{"compound": "(101)-oriented CaSc₂Pt₃ surface", "space_group": "P4/mmm", "system": "12.4 Å film", "method": "DFT (LDA)", "work function φ [eV]": 3.19}
{"compound": "La₃AgAu", "space_group": "Cmcm", "method": "hybrid DFT (HSE06)", "volume per atom [A^3/atom]": 29.9}
{"compound": "Ta₃Nb₄", "space_group": "I4/mmm", "system": "Zr(Ta) (site 1 of 2), 1 in 15", "method": "DFT-PBEsol", "density of states within about 0.4 eV of the Fermi energy [states/eV per atom]": 1.393}
{"compound": "Sn₄SSe₇", "space_group": "Cm", "method": "HSE06+D3(BJ)", "remark": "doubtful", "direction-averaged hole mass mh (harmonic mean) [m_0]": 0.432}
{"compound": "K4ThO4", "space_group": "C2/m", "system": "neutral O interstitial, 27-atom cell", "method": "hybrid DFT (HSE06)", "remark": "doubtful", "theoretical maximum gap around the Fermi energy [eV]": 1.268}
{"compound": "SrY2F8", "space_group": "P4/mmm", "system": "neutral Y interstitial, 33-atom cell, from the pure elements", "method": "DFT-PBEsol", "defect formation energy [eV]": 2.58}
{"compound": "LiBa₄Ta₃O₁₂", "space_group": "Im3̄m", "system": "neutral V(Ta), 40-atom cell", "method": "HISS", "theoretical energy gap between occupied and unoccupied states [eV]": 0.036, "net spin magnetic moment per cell [μB]": 5, "largest on-site spin moment [μB]": 0.899}
{"compound": "Sr₂MgRh₄Ge₃", "space_group": "P4̄m2", "system": "neutral Ge(Rh) (site 2 of 3), 30-atom cell, from the pure elements", "method": "DFT-PBEsol", "defect formation energy [eV]": 1.68}